DFT results

Compound  Symmetry  System  Functional  Result  observed
hexagonal NbB$_2$  -  -  DFT (PBEsol)  calculated density 6.972 g/cm^3; mean nearest-neighbour distance 2.001 Å; lattice parameter along the a axis 3.096 Å; unit cell dimension c 3.286 Å; average Nb-site bond length (12 nearest neighbors) 2.428 Å  density 6.8 g/cm³ (hexagonal, 298 K), a = 3.09, c = 3.31 Å (C32)
SrPd$_4$O$_8$  R$\bar{3}$m  -  r2SCAN meta-GGA  calculated density 5.421 g/cm^3; mean nearest-neighbour distance 2.081 Å; lattice parameter along the a axis 6.200 Å; unit cell dimension c 17.70 Å; average Pd-site bond length (6 nearest neighbors) 2.062 Å  -
La$_4$GeP$_2$Se  P$\bar{1}$  -  r2SCAN meta-GGA  calculated density 5.537 g/cm^3; mean nearest-neighbour distance 3.039 Å; lattice parameter along the a axis 8.656 Å; cell length b 8.670 Å; unit cell dimension c 8.672 Å  -
Mg2ScCrO6  C2/m  -  r2SCAN meta-GGA  calculated density 3.886 g/cm^3; mean nearest-neighbour distance 1.921 Å; lattice parameter along the a axis 8.976 Å; cell length b 5.437 Å; unit cell dimension c 5.082 Å; angle between the a and c axes of the conventional cell 123.7 °  -
Sr2AlTaO6  P4/mmm  started as P4/mmm (form 2)  HSE06 hybrid DFT  calculated density 6.611 g/cm^3; mean nearest-neighbour distance 2.083 Å; lattice parameter along the a axis 3.924 Å; unit cell dimension c 7.816 Å; d$_{min}$(Al–any atom) 1.953 Å  -
Ti$_8$Fe$_3$Ag  P4/mmm  -  r2SCAN meta-GGA  calculated density 6.146 g/cm^3; mean nearest-neighbour distance 2.622 Å; lattice parameter along the a axis 2.962 Å; unit cell dimension c 20.27 Å; average Fe-site bond length (8 nearest neighbors) 2.552 Å  -
ScNbNi$_4$Al$_2$  P$\bar{6}$m2  -  r2SCAN meta-GGA  calculated density 6.377 g/cm^3; mean nearest-neighbour distance 2.472 Å; lattice parameter along the a axis 4.038 Å; unit cell dimension c 7.865 Å; average Nb-site bond length (8 nearest neighbors) 2.616 Å  -
Mn$_4$Co$_5$  I4/mmm  -  r2SCAN meta-GGA  calculated density 7.808 g/cm^3; mean nearest-neighbour distance 2.435 Å; lattice parameter along the a axis 8.723 Å; unit cell dimension c 2.876 Å; average Mn-site bond length (8 nearest neighbors) 2.549 Å  -
Rb$_3$TaSeTe$_3$  R3m  -  DFT (PBEsol)  calculated density 4.666 g/cm^3; mean nearest-neighbour distance 2.821 Å; lattice parameter along the a axis 12.39 Å; unit cell dimension c 7.219 Å; average Rb-site bond length (5 nearest neighbors) 3.591 Å  -
ordered PbSe$_{0.75}$Te$_{0.25}$  R3m  -  r2SCAN meta-GGA  calculated density 6.210 g/cm^3; mean nearest-neighbour distance 2.894 Å; lattice parameter along the a axis 4.248 Å; unit cell dimension c 61.25 Å; average Pb-site bond length (4 nearest neighbors) 3.063 Å  -
LiGeBiS$_3$  P3m1  -  HSE06 hybrid DFT  calculated density 5.031 g/cm^3; mean nearest-neighbour distance 2.677 Å; lattice parameter along the a axis 3.899 Å; unit cell dimension c 9.647 Å; average S-site bond length (6 nearest neighbors) 2.772 Å  -
CTe$_2$  Cmce  -  HSE06+D3  calculated density 3.957 g/cm^3; mean nearest-neighbour distance 1.899 Å; lattice parameter along the a axis 7.369 Å; cell length b 6.450 Å; unit cell dimension c 9.437 Å; mean radius of the first coordination shell around the tellurium site 1.899 Å  -
CsRb$_3$Gd$_4$Te$_8$  R$\bar{3}$m  -  DFT (PBEsol)  calculated density 5.695 g/cm^3; mean nearest-neighbour distance 3.229 Å; lattice parameter along the a axis 8.987 Å; unit cell dimension c 25.50 Å; average Te-site bond length (3 nearest neighbors) 3.099 Å  -
MoMnTe$_4$  P$\bar{3}$m1  -  r2SCAN+rVV10  calculated density 6.915 g/cm^3; mean nearest-neighbour distance 2.720 Å; lattice parameter along the a axis 3.656 Å; unit cell dimension c 13.72 Å; average Mo-site bond length (6 nearest neighbors) 2.755 Å  -
LuCo  Cmcm  -  r2SCAN meta-GGA  calculated density 10.53 g/cm^3; mean nearest-neighbour distance 2.507 Å; lattice parameter along the a axis 3.971 Å; cell length b 9.860 Å; unit cell dimension c 3.768 Å; average Lu-site bond length (7 nearest neighbors) 2.865 Å  -
InNbCN  P$\bar{6}$m2  -  r2SCAN meta-GGA  calculated density 8.012 g/cm^3; mean nearest-neighbour distance 2.258 Å; lattice parameter along the a axis 3.169 Å; unit cell dimension c 11.14 Å; average In-site bond length (6 nearest neighbors) 2.362 Å  -
SbS$_3$  Cmcm  -  r2SCAN+D3(BJ)  calculated density 4.152 g/cm^3; mean nearest-neighbour distance 2.303 Å; lattice parameter along the a axis 5.027 Å; cell length b 16.50 Å; unit cell dimension c 4.204 Å; average Sb-site bond length (8 nearest neighbors) 2.889 Å  -
Ag$_2$ZnSiSe$_2$Te$_2$  C2  -  DFT (PBEsol)  calculated density 5.741 g/cm^3; mean nearest-neighbour distance 2.466 Å; lattice parameter along the a axis 13.66 Å; cell length b 5.810 Å; unit cell dimension c 5.780 Å; angle between the a and c axes of the conventional cell 114.4 °  -
V$_2$Mo  P6$_3$/mmc  -  DFT (PBEsol)  calculated density 7.880 g/cm^3; mean nearest-neighbour distance 2.560 Å; lattice parameter along the a axis 4.911 Å; unit cell dimension c 7.983 Å; average V-site bond length (6 nearest neighbors) 2.460 Å  -
Co$_3$Pt$_3$NiSn  Amm2  -  r2SCAN meta-GGA  calculated density 14.04 g/cm^3; mean nearest-neighbour distance 2.571 Å; lattice parameter along the a axis 3.684 Å; cell length b 7.573 Å; unit cell dimension c 7.968 Å; average Co-site bond length (12 nearest neighbors) 2.688 Å  -
MgSc$_2$ZrO$_6$  R3  -  r2SCAN meta-GGA  calculated density 4.279 g/cm^3; mean nearest-neighbour distance 2.057 Å; lattice parameter along the a axis 5.333 Å; unit cell dimension c 14.25 Å; average Zr-site bond length (6 nearest neighbors) 2.115 Å  -
TiTa2Mo  Pm-3m  -  r2SCAN meta-GGA  calculated density 12.26 g/cm^3; mean nearest-neighbour distance 2.777 Å; lattice parameter along the a axis 6.494 Å  -
Ta$_5$Pb  Cmmm  -  r2SCAN meta-GGA  calculated density 16.38 g/cm^3; mean nearest-neighbour distance 2.849 Å; lattice parameter along the a axis 4.659 Å; cell length b 13.79 Å; unit cell dimension c 3.509 Å; mean radius of the first coordination shell around the tantalum site 3.064 Å  -
MoSTe  R$\bar{3}$m  -  rev-vdW-DF2  calculated density 6.797 g/cm^3; mean nearest-neighbour distance 2.532 Å; lattice parameter along the a axis 3.325 Å; unit cell dimension c 39.14 Å; average Mo-site bond length (3 nearest neighbors) 2.408 Å  -